Calculated properties

1. orthorhombic Cs-Li-Pb compound Cs3LiPb4 [No. 63]: r²SCAN D_calc 5.14 g/cm^3, formation energy with respect to competing phases 59 meV per atom, cohesive energy (E_coh) 2.21 eV atom⁻¹
2. rhombohedral KMgCrF6 (potassium magnesium chromium fluoride) [No. 166]: r2SCAN+U D_calc 3.18 g/cm^3